Computed values

Crystal, System, Method, Computed energy band gap [eV]
GeSe, sheet, LDA, 0.89